Simulation summary

- Mg2ZnN2 (I4/mmm), -2% uniaxial strain along [100]: DFT-PBEsol volume per atom 11.7 A^3/atom